Calculated properties

With HSE, we obtain for Ta_Hf–Sr_Hf in monoclinic hafnium oxide [P2_1/c] (charge 0, spin 1/2, about C1 symmetry, nucleus: Ta with 7 O at 1.86 to 2.23 Å, part of the defect, 3.87 Å from the atom with the most spin) a local spin population from Voronoi analysis of 0.000 electrons.
With r²SCAN, we obtain for an O atom (bonded to 1 In and 3 Zn; 3.85 Å from the defect) at an O vacancy (charge 0; the missing O was bonded to 4 Zn; nearest metals Zn at 1.6 Å, Zn at 1.9 Å, Zn at 1.9 Å, Zn at 3.0 Å and In at 3.6 Å) in In-Ga-Zn oxide (amorphous, 1:1:4 metal atomic ratio) (remark: such values missed their lab check; a learned potential made the glass) a ¹⁷O quadrupole coupling C_Q (eQV_zz/h) of -2.44 MHz and an electric field gradient asymmetry parameter of 0.86.
With HSE, we obtain for Si_C–Si_C in 4H-silicon carbide (4H, charge state +1, spin 1/2, hh configuration on the C sublattice, near-Cs symmetry) a total carbon spin population of 0.28 electrons and a total silicon spin population of 0.72 electrons.
Calculations on the reaction Ru(C6H6)(tmm)* → Ru(C6H6)* + tmm* on Ru(0001) precovered with 10.1 H per nm² (1.59 nm² cell, tmm: trimethylenemethane) with harmonic transition-state theory on optB88-vdW//rev-vdW-DF2 (remark: the same calculation in rev-vdW-DF2 missed its lab check on clean surfaces' barriers; the barrier may be too high, as the path starts above the reactants' lowest state; the search may have missed a lower arrangement of the layer; the path may rise further; only an estimate, as no saddle converged; may be too fast, as any rise to the separated fragments isn't counted) yield a log₁₀ of the forward rate constant kf (s⁻¹) at 200 °C of 5.5, a log₁₀ of the forward rate constant kf (s⁻¹) at 300 °C of 6.8 and a log₁₀ of the forward rate constant kf (s⁻¹) at 400 °C of 7.7.
Calculations on Cd on Ga's site next to Sc on Ga's site in wurtzite GaN [P63mc] (charge 0, spin 1/2, about Cs symmetry) with r2SCAN on HSE06 geometries yield a total cadmium spin population of 0.04 electrons, a total gallium spin population of -0.03 electrons, a total nitrogen spin population of 0.99 electrons and a total scandium spin population of 0.01 electrons.
Calculations on Ru diffusion via vacancies in IrAl [Pm-3m] (on the Ir sublattice, in a pair with one Ir vacancy) with RPBE on r2SCAN geometries (remark: not checked against measurements; an upper bound; activation energies built on it missed their lab check) yield a migration energy for three-dimensional diffusion of 4.76 eV and a highest saddle-point energy for solute jumps, relative to the most stable solute–vacancy pair of 4.76 eV.
Calculations on an H atom (neighbours In at 1.70 Å (which has 4 O), In at 2.03 Å (4 O); nearest O at 2.30 and 2.52 Å) at an O vacancy with one H 2.3 Å away (charge -1; as H on metal; the missing O was bonded to 4 In; the metals nearest to the vacant site are Ga at 1.6 Å, In at 2.2 Å, In at 2.3 Å, In at 2.6 Å and In at 3.7 Å) in amorphous oxide of In and Ga in the atomic ratio 3:1 with LAK on r2SCAN geometries (remark: such values missed their lab check, which had only other elements; a learned potential made the glass; it may ionize in a larger cell; metals trap two of the electrons, and in HSE06 such forms are almost never as stable as charge +1) yield a ²H quadrupolar coupling constant (C_Q) of 0.087 MHz and an electric field gradient asymmetry parameter of 0.14.
With HSE06-D3//r2SCAN+rVV10, we obtain for HBr adsorbed on hydroxylated monoclinic ZrO2(001) with 7.5 × 10¹⁴ bridging OH per cm² (coverage 0.93 × 10¹⁴ cm⁻², molecular state) (remark: not checked against measurements; at best metastable, as a reacted form is lower in r2SCAN+rVV10) an E_ads (negative for stable adsorption) of -0.45 eV.
Calculations on interstitial H in amorphous In-Mg oxide (In:Mg = 5:1) (charge -1, as a hydroxyl whose O is bonded to In at 2.17 Å, In at 2.43 Å, In at 2.44 Å, with the next O 2.09 Å from H) with r²SCAN (remark: a learned potential made the glass; this method's wavenumbers just missed their lab check) yield an O-H stretching vibration wavenumber without anharmonic correction of 3651 cm^-1, an O–H bond distance of 0.969 Å and a Bader charge on H of 0.56 e.
Calculations on an ordered monolayer of the carboxylic acid C9H18O2 (R-COOH → RCOO* + ½ H2, R = octyl) on bare Al(111) (4.84 molecules per nm², 1 per cell) with rev-vdW-DF2 (remark: this kind of calculation missed its lab check; such tilts were far too large) yield a tilt angle of the tails relative to the surface normal of 35 degrees.
Calculations on an In atom (bonded to 5 O at 2.06 to 2.38 Å) in amorphous oxide of In and Zn in the atomic ratio 2:1 (defect-free, melt-quenched sample 4) with LAK on r2SCAN geometries (remark: such values missed their lab check, which had only other elements; a learned potential made the glass) yield a ¹¹⁵In quadrupolar coupling constant C_Q of -313 MHz.
Calculations on Al3Ir [P63/mmc] with r²SCAN (remark: not checked against measurements) yield a bulk ballistic conductance per unit area along [10-10] at 300 K of 0.234 ×10¹⁵ S/m².
With LAK on r2SCAN geometries, we obtain for a Zn atom (bonded to 4 O at 1.86 to 2.13 Å) in amorphous oxide of Ga and Zn in the atomic ratio 1:2 (defect-free, melt-quenched sample 3) (remark: such values missed their lab check; a learned potential made the glass) a C_Q(⁶⁷Zn) of -30.9 MHz.
Calculations on a Ge dangling bond (backed by two Si and one Ge) near the interface of SiO2 on relaxed Si0.5Ge0.5(001) (0.5 Å into the Si0.5Ge0.5 from interface 2, total charge 0, reaction: Ge-H + HCl → Ge-Cl + H2) with r²SCAN (remark: one path at one site in one model; the start differs between HSE06 and r2SCAN; not checked against measurements) yield an initial-state energy relative to the isolated neutral passivated site and gas-phase HCl of 0.96 eV.
Calculations on O_i–Cl_O in corundum (alumina) (charge 0, spin 1/2, about C1 symmetry, nucleus: O with 3 Al at 1.81 to 1.98 Å and 1 O at 1.86 Å, part of the defect, 1.86 Å from the atom with the most spin) with r2SCAN on HSE06 geometries (remark: this charge is never the stable one) yield a ¹⁷O quadrupole coupling constant of -5.31 MHz and a local spin population from Voronoi analysis of 0.451 electrons.
With HISS, we obtain for Si_Hf in HfZrO4 (HZO) [Pc] (spin state with total moment 1 μB for defect charge -1 and 0 μB for defect charge -2) a ΔQ (-1/-2) of 2.36 amu^½ Å and a peak atomic displacement for the -1/-2 charge-state pair of 0.18 Å.